Computed values

crystal; symmetry; case; theory; work function Φ [eV]
Sn2STe; R-3m; (11-20) slab, 6.4 Å thin film; optB88-vdW; 4.41
TiNbC2 (titanium niobium carbide); P4/mmm; (110) slab, 6.6 Å thin film; PBE; 3.75
CsCl-type LaZn; Pm-3m; (110) surface, 8.0 Å film; r2SCAN; 3.18
Ta2NbRu3 intermetallic; P4/mmm; (110) slab, 6.5 Å thin film; PW91; 4.28